First-principles data

We ran DFT-HSE06 on the silver–silicon complex (Ag_Zn–Si_Zn) in B4 ZnO (charge +2, spin 1/2, about C1 symmetry, nucleus: Zn with 4 O at 1.96 to 2.02 Å, 2.95 Å from the atom with the most spin) (remark: the isotropic part lacks core polarization) and found that its principal ⁶⁷Zn hyperfine value (smallest in size) is -5.09 MHz, its principal ⁶⁷Zn hyperfine value (middle in size) is -5.30 MHz and its principal ⁶⁷Zn hyperfine value (largest in size) is -7.67 MHz.